| Crystal | Case | Functional | Remark | Ground-state Bader charge of W [e] | Q$_{Bader}$ of W (final state, incl. core-hole charge) [e] |
|---|---|---|---|---|---|
| clean W(110) | surface W atom (bonded to 10 W, and to Si and I of the adsorbate; 0.1 Å above the adsorbate-free surface's top heavy atom; one of 2 alike) beside intact adsorbed SiH2I2, coverage = 0.88/nm2 | r²SCAN on r²SCAN+rVV10 geometries | at best metastable, as a reacted form is lower | 0.16 | -0.45 |